Computed values

We ran RPBE on the (100) facet of tetragonal Cu$_6$TaO$_8$ in I422 and found that its RPBE E$_{ads}$(O$_2$, molecular) is -0.43 eV.
We ran RPBE on the (111) surface of LiPdPt6 in Fm-3m and found that its RPBE E$_{ads}$(O$_2$, molecular) is -0.87 eV.